DFT results

## MgIrF6 [P312]
r2SCAN meta-GGA results
mean phonon frequency (Mg): 315 cm-1
mean phonon frequency (Ir): 195 cm-1
mean phonon frequency (F): 319 cm-1

## CuGeON [Pmc2_1, No. 26]
r2SCAN meta-GGA results
mean phonon frequency (Cu): 169 cm-1
mean phonon frequency (Ge): 287 cm-1
mean phonon frequency (O): 470 cm-1
mean phonon frequency (N): 636 cm-1

## NbLi3O4 [P2/c, No. 13]
r2SCAN meta-GGA results
mean phonon frequency (Li): 343 cm-1
mean phonon frequency (Nb): 253 cm-1
mean phonon frequency (O): 434 cm-1

## AgSr3F7 [Cmcm, No. 63]
r2SCAN meta-GGA results
mean phonon frequency (Ag): 80 cm-1
mean phonon frequency (Sr): 143 cm-1
mean phonon frequency (F): 237 cm-1

## MgS [F-43m]
r2SCAN meta-GGA results
mean phonon frequency (Mg): 260 cm-1
mean phonon frequency (S): 239 cm-1

## CoRh2O4 [Fd-3m]
r2SCAN+U results
mean phonon frequency (Co): 204 cm-1
mean phonon frequency (Rh): 261 cm-1
mean phonon frequency (O): 493 cm-1

## Cd5Te4S [R3m, No. 160]
r2SCAN+rVV10 results
mean phonon frequency (Cd): 96 cm-1
mean phonon frequency (Te): 109 cm-1
mean phonon frequency (S): 209 cm-1

## tetragonal Bi2Pd
r2SCAN+rVV10 results
mean phonon frequency (Pd): 80 cm-1
mean phonon frequency (Bi): 66 cm-1

## dravite tourmaline NaMg3Al6Si6O31B3H4
r2SCAN meta-GGA results
mean phonon frequency (Na): 163 cm-1
mean phonon frequency (Mg): 352 cm-1
mean phonon frequency (Al): 417 cm-1
mean phonon frequency (H): 1664 cm-1
mean phonon frequency (Si): 609 cm-1
mean phonon frequency (B): 918 cm-1

## RuRhSrO6 [P312, No. 149]
r2SCAN meta-GGA results
mean phonon frequency: 354 cm-1
Debye temperature of the mean phonon frequency: 679 K
widest phonon gap: 73 cm-1
zero point energy: 65.8 meV/atom
isochoric specific heat at 298 K: 0.443 J/(g K)

## LaOSe [Cmce, No. 64]
r2SCAN meta-GGA results
mean phonon frequency (La): 130 cm-1
mean phonon frequency (O): 335 cm-1
mean phonon frequency (Se): 133 cm-1

## Al5O8 [P6_3mc, No. 186]
r2SCAN meta-GGA results
mean phonon frequency (Al): 398 cm-1
mean phonon frequency (O): 508 cm-1

## Y2CoGeO6 [P21/c]
r2SCAN+U results
mean phonon frequency (Y): 185 cm-1
mean phonon frequency (Co): 218 cm-1
mean phonon frequency (Ge): 284 cm-1
mean phonon frequency (O): 437 cm-1

## Zn13Ca [Fm-3c, No. 226]
r2SCAN meta-GGA results
mean phonon frequency (Ca): 121 cm-1
mean phonon frequency (Zn): 143 cm-1

## arsenopyrite-type FeSbS
r2SCAN meta-GGA results
mean phonon frequency (Fe): 271 cm-1
mean phonon frequency (Sb): 150 cm-1
mean phonon frequency (S): 324 cm-1

## CuSr2O2I2 [I4/mmm, No. 139]
r2SCAN+rVV10 results
mean phonon frequency (Sr): 137 cm-1
mean phonon frequency (Cu): 191 cm-1
mean phonon frequency (O): 338 cm-1
mean phonon frequency (I): 83 cm-1